## Mn11Si5 (Pm-3m)
r²SCAN results
unscreened Drude plasma energy: 2.33 eV
total solar absorptance of an opaque surface: 50 %
T_vis of a 10 nm film: 28 %
mean imaginary dielectric constant ε₂ due to interband transitions at wavelengths of 800 to 2500 nm: 28

## La2Rh4Sn3 (Cmce)
r²SCAN results
unscreened Drude plasma energy: 2.50 eV
lowest principal unscreened plasma frequency: 2.22 eV
lowest plasmon excitation energy: 12.94 eV
total solar absorptance of an opaque surface: 45 %
T_vis of a 10 nm film: 25 %
width of the photon-energy range with hyperbolic dispersion: 0.00 eV

## ZrAuGa (P-6m2)
r²SCAN results
unscreened Drude plasma energy: 2.25 eV
lowest principal unscreened plasma frequency: 1.94 eV
lowest plasmon excitation energy: 13.94 eV
total solar absorptance of an opaque surface: 48 %
T_vis of a 10 nm film: 16 %
width of the photon-energy range with hyperbolic dispersion: 0.00 eV

## Sc2Cu7 (R-3m)
r²SCAN results
unscreened Drude plasma energy: 4.20 eV
lowest principal unscreened plasma frequency: 3.69 eV
lowest plasmon excitation energy: 12.01 eV
localised surface plasmon Q factor (−ε1/ε2) for 633 nm light: 0.56
total solar absorptance of an opaque surface: 33 %
T_vis of a 10 nm film: 37 %

## Y2PtAl3 (R-3m)
r²SCAN results
unscreened Drude plasma energy: 4.17 eV
lowest principal unscreened plasma frequency: 3.99 eV
lowest plasmon excitation energy: 15.14 eV
localised surface plasmon Q factor (−ε1/ε2) for 633 nm light: 0.43
total solar absorptance of an opaque surface: 38 %
T_vis of a 10 nm film: 29 %

## Y2RhB6 (Pbam)
r²SCAN results
unscreened Drude plasma energy: 2.30 eV
lowest principal unscreened plasma frequency: 2.08 eV
lowest plasmon excitation energy: 19.26 eV
total solar absorptance of an opaque surface: 54 %
T_vis of a 10 nm film: 29 %
width of the photon-energy range with hyperbolic dispersion: 0.00 eV

## Ca3Mg7Au4 (C2/m)
r²SCAN results
unscreened Drude plasma energy: 4.31 eV
lowest principal unscreened plasma frequency: 3.48 eV
lowest plasmon excitation energy: 9.67 eV
localised surface plasmon Q factor (−ε1/ε2) for 633 nm light: 1.5
total solar absorptance of an opaque surface: 22 %
T_vis of a 10 nm film: 36 %

## Sc2HfN3 (P-3m1)
r²SCAN results
unscreened Drude plasma energy: 5.36 eV
lowest principal unscreened plasma frequency: 4.58 eV
lowest plasmon excitation energy: 2.09 eV
width of the transparency window above the plasmon: 0.75 eV
localised surface plasmon Q factor (−ε1/ε2) for 633 nm light: 2.4
total solar absorptance of an opaque surface: 38 %

## Y2PdIn (P4/mmm)
r²SCAN results
unscreened Drude plasma energy: 4.45 eV
lowest principal unscreened plasma frequency: 4.39 eV
lowest plasmon excitation energy: 11.71 eV
localised surface plasmon Q factor (−ε1/ε2) for 633 nm light: 0.02
total solar absorptance of an opaque surface: 47 %
T_vis of a 10 nm film: 40 %

## MgPdP (P21/m)
r²SCAN results
unscreened Drude plasma energy: 3.24 eV
lowest principal unscreened plasma frequency: 2.37 eV
lowest plasmon excitation energy: 17.69 eV
total solar absorptance of an opaque surface: 52 %
T_vis of a 10 nm film: 50 %
width of the photon-energy range with hyperbolic dispersion: 0.00 eV

## Ba4Ag3Au (Pmm2)
r²SCAN results
unscreened Drude plasma energy: 3.58 eV
lowest principal unscreened plasma frequency: 2.71 eV
lowest plasmon excitation energy: 7.41 eV
localised surface plasmon Q factor (−ε1/ε2) for 633 nm light: 0.51
total solar absorptance of an opaque surface: 44 %
T_vis of a 10 nm film: 48 %

## Lu2Au (Pnma)
r²SCAN results
unscreened Drude plasma energy: 2.26 eV
lowest principal unscreened plasma frequency: 1.81 eV
lowest plasmon excitation energy: 13.86 eV
total solar absorptance of an opaque surface: 47 %
T_vis of a 10 nm film: 27 %
width of the photon-energy range with hyperbolic dispersion: 0.00 eV